{"compound": "LaNa2S2Te2Y", "space_group": "P2/m, No. 10", "method": "PBEsol", "remark": "doubtful: the cell and its end members may not have kept one structure", "energy relative to the composition-weighted average of Na2LaYS4 and Na2LaYTe4 in their P2/m forms [meV/atom]": 73.71}